Calculated properties

Ca2NF (I41/amd) by PET-MAD-S 1.6 (machine-learned potential) → formation energy from the elements -2.29 eV/atom
KRhS2 (#166) by RPA@r2SCAN → formation energy from the elements -0.97 eV/atom
ordered Mg0.5Zn0.5O (#123) by PBEsol → formation energy from the elements -2.11 eV/atom
SnGe2Br6 (C2/m) by LDA (remark: doubtful: it includes the strain energy of another functional's geometry) → formation energy from the elements -0.89 eV/atom
ordered BaHf0.5Ti0.5RhP2 (#21) by LDA → formation energy from the elements -1.16 eV/atom
ordered TaPTe0.25Se0.75 (#5) by r2SCAN → formation energy from the elements -0.67 eV/atom
TiW2Pt (#40) by LDA → formation energy from the elements -0.31 eV/atom
AgSbSe (Pnma) by r2SCAN → formation energy from the elements -0.13 eV/atom